Calculated properties

According to r2SCAN+rVV10, I substituting for Te in Mo2SSe2Te (P3m1) (1 in 4) has a lattice constant a of 3.325 Å, a lattice constant c of 13.14 Å, a mean distance from the doped site to its 3 nearest neighbours of 2.762 Å and a change in volume per atom of -0.502 %.

According to r2SCAN meta-GGA, Ta2NbWCo2 (Fmm2) has a lattice constant a of 4.912 Å, a lattice constant b of 8.617 Å, a lattice constant c of 8.486 Å, a density of 13.99 g/cm³, a mean distance to the nearest neighbour of 2.539 Å and a mean distance from W to its 15 nearest neighbours of 2.949 Å.